Simulation summary

formula & space group & case & method & result \\
\hline
(100)-oriented Pd₃Bi surface & Pmma & terminated by Pd₃Bi over Pd₃Bi & r2SCAN & mean surface energy γ 0.96 J/m^2; mean tensile surface stress τ (in-plane average) 2.2 N/m \\
LuCuO2 & R-3m & (01-15) surface, ending in half a plane of Cu over LuO2, from the bulk band edges & r2SCAN & electron affinity (EA) 1.84 eV \\
matlockite-type strontium fluoride chloride & P4/nmm & interstitial H atom & HSE06 & transition level ε(1+/1-) measured from the VBM 4.59 eV; transition level ε(1+/1-) measured down from the CBM 2.77 eV \\
strontium metaphosphate (SrP₂O₆) & P2₁/c & (011) slab, terminated by O over PO₂, from the bulk band edges & HSE06 & electron affinity (EA) 1.66 eV \\